compound & symmetry & system & functional & remark & result \\
\hline
(111) face of TiN with NH filling all positions of the missing next nitrogen layer & - & O atom (in H2O, which has no bond to the surface; bonded to 2 H; accepting an H bond from N, donating an H bond to O) of reacted H2O2 (split into O (on Ti) and H2O (with no bond to the surface)), coverage 1.08 × 10¹⁴ cm⁻² & PBEsol ΔSCF on r2SCAN+rVV10 geometries & not checked against measurements; an idealized termination; other products may be lower; a charge-transfer final state, so the main line may lie higher & vacuum-referenced O 1s binding-energy shift ΔE_b (adsorbate-free work function φ added) from O attached to H and O in gaseous H2O2 -5.40 eV \\
reaction HfCp2Cl2* + SiCl3* → HfCp2Cl* + SiCl4* on Si-terminated HfSi(210) (axes b < c < a) & - & - & optB88-vdW//rev-vdW-DF2 & the same calculation in rev-vdW-DF2 missed its lab check; only an estimate, as no saddle converged; further bonds break past the saddle; the top lies below the separated reactants or products & activation barrier with respect to the separately adsorbed reactants 1.40 eV \\
amorphous indium-zinc oxide (5:1 In:Zn) & - & In atom (bonded to 5 O at 2.05 to 2.18 Å), sample 5, generated by quenching, no defect introduced & r²SCAN & such values missed their lab check, which had only other elements; a learned potential made the glass & ¹¹⁵In C_Q 194 MHz; quadrupolar asymmetry parameter η_Q 0.03 \\
O interstitial in amorphous Ga-Zn-O (Ga:Zn = 5:1) & - & relative to (1/2)O2 with E_F at the CB minimum, site whose relaxed q = 0 state is a peroxy group, bonds in Å: first O to Ga 1.98 and Zn 2.02, second O to Ga 1.89 and Zn 2.06 & DD-PBE0 & a learned potential made the glass; not checked against measurements, and a related check on crystals missed; a single hole may be bound too weakly; one site in one model & defect formation energy E^f[X^q] for q = -1 -0.83 eV \\
surface-fluorinated (-111)-oriented monoclinic HfO2 (fluorine areal density 18.3 nm⁻²) & - & C atom (bonded to 3 H and C; C-C 1.52 Å) of intact adsorbed Hf(NEtMe)4, coverage 0.76 × 10¹⁴ cm⁻² & PBEsol ΔSCF on r2SCAN+rVV10 geometries & not checked against measurements; the surface is metastable, as it has a lower form; a bond of the surface opens & C 1s XPS chemical shift with respect to C bonded to 3 H and one C in gaseous tetrakis(ethylmethylamido)hafnium 1.58 eV \\
c-In2O3 & - & complex of a substitutional Ga impurity at the In site and a substitutional Mo impurity at the In site, charge +3, on the In site with 6 O at 2.13 to 2.23 Å, atom: O with 1 Mo at 1.81 Å and 2 In at 2.30 to 2.39 Å, 1.8 Å from the defect & HSE06 ΔSCF on r2SCAN geometries & such values missed their lab check & O 1s core-level shift relative to the perfect crystal 1.88 eV \\
Mo & Im-3m & ordered substitutional alloy with Fe occupying 1/16 of the Mo sites, neutral Mo15Fe supercell, space group Pm-3m, uniaxial tension along [100], transverse stresses relaxed & r²SCAN & - & total magnetic moment of the 16-atom cell at a tensile strain of 0% 2.51 Bohr magnetons; total magnetic moment of the 16-atom cell at a tensile strain of 1% 2.53 Bohr magnetons; total magnetic moment of the 16-atom cell at a tensile strain of 2.5% 2.59 Bohr magnetons; total magnetic moment of the 16-atom cell at a tensile strain of 5% 2.77 Bohr magnetons; total magnetic moment of the 16-atom cell at a tensile strain of 7.5% 2.92 Bohr magnetons; total magnetic moment of the 16-atom cell at a tensile strain of 10% 3.03 Bohr magnetons \\
In-Ga-Zn oxide (amorphous, 2:1:2 metal atomic ratio) & - & Ga atom (bonded to 4 O; 3.86 Å from the defect) at interstitial H (charge -1; as a hydroxyl; nearest metals Ga at 2.3 Å, Zn at 2.4 Å, In at 2.9 Å, Zn at 3.1 Å and In at 3.3 Å) & r²SCAN & not checked against measurements; a learned potential made the glass; the structure isn't a minimum in HSE06; metals trap two of the electrons, and in HSE06 such forms are almost never as stable as charge +1; includes a lasting rearrangement of the glass; without the cell's charged background, about 0.2 eV higher per unit of positive charge; with the core hole its sign may differ & ΔE_B(Ga 1s, initial state) with respect to the pristine-film Ga average -0.07 eV; initial-state Ga 1s core-level shift (CLS) from the same atom's binding energy in the pristine structure -0.27 eV \\
the transition state of the gas-phase abstraction SiH(N(CH3)2)3 + CH3 → SiH(N(CH2)(CH3))(N(CH3)2)2 + CH4 & - & doublet path & ωB97X-D3(BJ) & - & imaginary frequency magnitude 1506 cm^-1; total Hirshfeld charge of the reactant 1 fragment 0.06 e; summed atomic spin populations Σρ_spin of the reactant 1 fragment 0.46 \\
atomic I adsorbed on Si-terminated C54-TiSi2(111) precovered with 5.9 I per nm² & - & 1.36 nm² cell & rev-vdW-DF2 & this method missed its lab check on clean surfaces; the surface itself rearranges; the layer has a lower arrangement that the search missed & ΔE_ads (negative for stable adsorption) -2.18 eV; adsorption energy relative to that on the clean surface (positive = destabilized) 0.28 eV \\
diamond cubic Si & Fd-3m & complex of substitutional Ga and substitutional Sn, lowest-energy configuration for each charge state & DD-r2SCAN & the pair may not be bound & charge-state transition level (0/-1) referenced to the VBM 0.22 eV; ∂(ε(0/-1) − E_VBM)/∂P -2 meV/GPa; pressure coefficient of E_C − ε(0/-1) -15 meV/GPa \\
amorphous gallium-zinc oxide (2:1 Ga:Zn) & - & H atom (neighbours Ga at 1.68 Å (which has 4 O), Zn at 1.71 Å (3 O); nearest O at 2.60 and 2.63 Å) at an O vacancy holding one H (charge +1; as H on metal; the missing O was bonded to 2 Ga and 1 Zn; nearest metals Ga at 1.7 Å, Zn at 1.8 Å, Ga at 3.0 Å, Zn at 3.3 Å and Ga at 3.5 Å) & r²SCAN & such values missed their lab check, which had only other elements; a learned potential made the glass & C_Q(²H) 0.073 MHz; quadrupolar asymmetry parameter η_Q 0.24 \\
Te-substituted AlAs (F-43m, As-site dopant fraction 6.25%, dopant concentration 1.4×10²¹ cm⁻³) & - & periodically doped with neutral impurities, r2SCAN cell parameters from before doping, excluding SOC & TASK on r2SCAN geometries & not checked against measurements & E_F − E_C (rigid-band approximation, undoped host at the same electron concentration) 0.521 eV; Fermi-level density of states N(E_F) for the same number of electrons in rigid host bands 4.7e+21 per eV per cm³ \\
pristine Ru(0001) & - & band of the W-F stretch of F bonded to W (one mode per cell) at the reacting site after the step WF6 → WF5* + F*, lateral cell size 1.0 nm² & GGA-PBEsol & the product may have lower forms & average length of the stretching bonds 1.849 angstrom \\
Mo3Al & Pm-3n & Co diffusion via vacancies, occupying the Mo lattice site, associated with a missing Mo atom & r²SCAN & not checked against measurements & binding energy of the solute–vacancy pair (positive values mean binding) 0.37 eV \\
gaseous AlMe(OH2) & - & name: aqua(methyl)aluminium & binary-encounter-Bethe (BEB) theory on G0W0 levels//ωB97X-D3(BJ) & not checked against measurements & total ionisation cross section σ_ion for 50 eV electrons 10.3 Å²; total ionisation cross section σ_ion for 70 eV electrons 10.3 Å²; total ionisation cross section σ_ion for 100 eV electrons 9.63 Å²; total ionisation cross section σ_ion for 200 eV electrons 7.26 Å²; total ionisation cross section σ_ion for 500 eV electrons 4.13 Å²; total ionisation cross section σ_ion for 1000 eV electrons 2.47 Å² \\
an N vacancy near the interface of Si2N2O on Si(001) & - & 1.4 Å into the amorphous Si2N2O from interface 1, at a site bonded to 3 Si & r²SCAN & one site in one model; one charge is only metastable; the same calculation in HSE06 missed its lab check & (+1/0) charge transition level above the Si VBM 1.35 eV \\
aqueous cleavage of the Si-C bond of SiF3-CH=CH2 (a cluster model of a low-k film, as made or after a plasma) by HF & - & 3 added explicit waters, c(etchant) = 1 mol/L, along the associative path & ωB97M-V/SMD//B3LYP-D4 & this method missed its lab check & electronic energy change on forming the reactant complex from the isolated reactants -16.8 kJ/mol; electronic energy ΔE of transition state 1 (hydrogen transfer and Si–F bond formation) referenced to the free reactants -11.8 kJ/mol; electronic energy of the adduct intermediate relative to the separated reactants -46.0 kJ/mol; ΔE‡_elec (separated reactants → TS2, Si–C bond rupture, 2 × H transfer) 57.6 kJ/mol; E_el(product complex) − E_el(separated reactants) -121.8 kJ/mol \\
amorphous Ga-Zn oxide (Ga:Zn = 1:1) & - & Zn atom (bonded to 4 O at 1.88 to 2.07 Å), defect-free, quenched sample 8 & HSE06 on r2SCAN geometries & such values missed their lab check; a learned potential made the glass & nuclear quadrupole coupling constant C_Q of ⁶⁷Zn 25.7 MHz \\
pristine Al(111) & - & band of the Al-F stretch of F bonded to two Al (one mode per cell) at the reacting site after the step MoF6 → MoF5* + F*, lateral cell size 1.1 nm² & rev-vdW-DF2 & such values missed their lab check in r2SCAN+rVV10; the product may have lower forms & harmonic vibrational frequency 463 cm^-1 \\
Ge-I & - & complex of substitutional Bi and substitutional S, at the measured lattice, charge 0, spin 1/2, about Cs symmetry, nucleus: S with 3 Ge at 2.31 to 2.67 Å, part of the defect, 2.67 Å from the atom with the most spin & DD-PBE0 on HSE06 geometries & this charge is never the stable one; sensitive to the k-mesh & ³³S nuclear quadrupole coupling constant 21.3 MHz; site spin magnetisation (Voronoi-cell integration) 0.124 electrons \\
single S adatom on the Pt(100) surface & - & - & r2SCAN+rVV10 & - & shortest distance to an Pt atom at the most stable adsorption site 2.35 angstrom; adsorption height at the most stable site, measured from the clean surface's topmost atom 1.32 angstrom; Bader charge at the preferred adsorption site -0.14 e; adatom spin moment magnitude (Hirshfeld) at the preferred adsorption site 0.00 Bohr magnetons \\
slab of Si0.5Ge0.5(100)-(2×1) with one Cl at each end of every surface dimer & - & one impact of a neutral 50 eV Ar atom, incident at 75° from the normal, on a line that passes 1.96 Å from Cl 2.0 Å above the top and 1.78 Å from Cl 1.9 Å above the top, slab at 0 K & r2SCAN molecular dynamics & one trajectory, not a mean & Ar projectile depth at deepest penetration (from the topmost host atom, positive downward) -3.65 angstrom; minimum projectile–Cl distance along the trajectory 2.08 angstrom; peak recoil kinetic energy of any single Si atom in the slab 0.37 eV; peak recoil kinetic energy of any single Ge atom in the slab 0.85 eV; peak recoil kinetic energy of any single Cl atom in the slab 0.83 eV \\
wurtzite BeO & - & H interstitial, spin-polarized, total moment 1 μB at charge state 0 and 0 μB at charge state -1 & DD-r2SCAN & one charge is never the lowest (negative U); such barriers missed their lab check, and real ones can be far lower & classical barrier for electron capture at charge state 0 (configuration-coordinate diagram) 1.20 eV; activation barrier for capture of an electron at charge 0, Marcus model 0.85 eV; classical h⁺ capture barrier (CCD curve crossing, q_initial = -1) 1.79 eV; Marcus activation energy for hole capture by the defect in charge state -1 1.01 eV \\
Si2CN4 & Aea2 & substitutional Rh impurity at the Si site & r²SCAN & this charge state isn't settled & nearest-neighbor Rh-N distance (charge state -2) 2.05 angstrom; magnitude of the Rh displacement from its lattice site for defect charge -2 0.40 angstrom \\
cluster of 2 Zn atoms on Cu(111) & - & lowest in energy among the flat-lying isomers & r2SCAN+rVV10 & - & shortest intracluster Zn–Zn distance 2.60 angstrom; shortest bond length to surface Cu 2.41 angstrom; net atomic charge summed over the cluster, Bader method 0.30 e; Σm_Hirshfeld over the cluster atoms (spin only) 0.0 Bohr magnetons; cluster adhesion energy referenced to the unrelaxed gas-phase cluster in its supported shape (positive means bound) 3.02 eV \\
Mg substituted for one Ta atom 3.3 Å beneath the N-terminated (10-11) surface of ε-TaN & - & - & BEEF-vdW on rescaled rev-vdW-DF2 geometries & the same calculation in rev-vdW-DF2 missed its lab check on pure metals & ΔE_sub (Mg from Mg(s), Ta to Ta(s)) 1.81 eV \\
wurtzite ZnO & P63mc & P on O's site, net spin 0 μB at charge +5 and 1 μB at charge +4, in a metastable form at charge +5 & HISS & it has rearranged away from the named sites; the same atoms are lower as another defect; one charge is never the lowest (negative U); an unsure charge correction; such barriers missed their lab check, and real ones can be far lower & classical h⁺ capture barrier (CCD curve crossing, q_initial = +4) 0.09 eV \\
rhombohedral BaTiO3 & - & substitutional Pt impurity at the Ti site & HSE & spin-orbit coupling matters here, and is left out; less sure for a partly filled d or f shell; a charge may not be stable; the host's gap is unsure & charge-state transition level (-1/-2) referenced to the VBM 3.11 eV; charge-state transition level (-1/-2) under the CBM 1.05 eV \\
Mg3CdTe4 & P-43m & Pd on Cd's site, an ordered alloy & HSE & - & nearest-neighbor Pd-Te distance (charge state +1) 2.67 angstrom; magnitude of the Pd displacement from its lattice site for defect charge +1 0.02 angstrom; nearest-neighbor Pd-Te distance (charge state -2) 2.69 angstrom; magnitude of the Pd displacement from its lattice site for defect charge -2 0.02 angstrom \\
pristine In0.5Ga0.5As(110) & - & etch step Cl2(g) → Cl (on 1 As) + Cl (on 1 Ga) (Cl2 breaking its Cl-Cl bond), periodic slab with a lateral area of 1.46 nm² & HSE06-D3(BJ)//r2SCAN+rVV10 & its k-points omit Γ, so the gap may be too wide; the alloy is an ordered stand-in & calculated band gap of the thin slab before the reaction step, including surface states 1.97 eV; highest occupied orbital energy of the initial slab on the absolute vacuum scale -5.54 eV; pre-reaction lowest unoccupied energy level of the slab with respect to vacuum -3.56 eV; calculated thin-slab energy gap at the reaction saddle point, taking surface states into account 1.29 eV; calculated band gap of the thin slab with adsorbed products, including surface states 1.96 eV \\
reaction Cu(cod)* → Cu(cyclo[CH2CH2CHCHCH2CHCHCH])* + H* on Al/Cu-terminated θ-CuAl2(101) & - & cod: 1,5-cyclooctadiene & rev-vdW-DF2 & this method puts whole depositions too far uphill & energy change of the surface reaction, each species adsorbed on its own 0.07 eV \\